First-principles data

| crystal | space group | case | method | remark | result |
|---|---|---|---|---|---|
| KBaSb | P63/mmc, No. 194 | (11-20) face, slab thickness = 8.9 Å | GGA-PBEsol | - | theoretical minimum direct band gap 0.158 eV |
| ZrSSe | P2/m, No. 10 | two-dimensional crystal, 2 monolayers | HSE06+D3 | - | ⟨dNN⟩ 2.599 angstrom; thickness between the outermost atoms 9.451 angstrom; average interlayer distance d 6.236 angstrom |
| YScAgCu | P4mm, No. 99 | neutral Ag_Y, periodic cell with 32 atoms | HSE | - | density of states within about 0.4 eV of the Fermi energy 0.577 states/eV per atom |
| La3Co3Bi | P63/m, No. 176 | (0001) face, slab thickness = 4.2 Å | r²SCAN | - | density of states within about 0.2 eV of the Fermi energy 0.536 states/eV per atom; largest atomic spin magnetic moment 0.000 μ_B |
| CaPdCuGa2 | I-4m2, No. 119 | - | HISS | - | density of states within about 0.2 eV of the Fermi energy 0.341 states/eV per atom |
| Cd3Hg2STe4 | P1, No. 1 | (010) face, slab thickness = 6.7 Å | r²SCAN | - | conduction band minimum below the vacuum level 3.88 eV |
| SrLaSi4 | I-4m2, No. 119 | - | r²SCAN | - | average volume per atom 22.4 Å³/atom |
| Cs2BaHg2S4 | C2/m, No. 12 | - | GGA-PBEsol | - | bulk modulus B0 22 GPa |
| Ca4GeTeSe4 | I4/m | - | PET-OMAD-S (machine-learned potential) | - | formation energy per atom -1.59 eV per atom |
| Ca2RhGeSn | C2/m, No. 12 | - | GGA-PBEsol | - | formation energy per atom -0.74 eV per atom |
| Cd2Zn3O5 | R-3m | Hg substituting for Cd, 1 in 8 | GGA-PBEsol | - | substitution energy 1.82 eV |
| Ru2NiAl2 | I4mm, No. 107 | (110) face, slab thickness = 6.2 Å | HSE | - | theoretical band gap Eg 0.00 eV |
| PtZn7 | Fm-3m, No. 225 | - | OFR2 | - | density of states within about 0.4 eV of the Fermi energy 0.250 states/eV per atom |
| CuInO3 | R3m, No. 160 | (11-20) face, slab thickness = 5.1 Å | GGA-PBEsol | doubtful: the reference from which the result counts may be unsound | specific surface energy 1.07 J/m2 |
| Mg4YPt5 | P4/mmm, No. 123 | - | r2SCAN+SOC | - | density of states within about 0.4 eV of the Fermi energy 0.303 states/eV per atom |
| BeHg2S3 | Cmc21, No. 36 | - | HSE | - | average volume per atom 21.2 Å³/atom |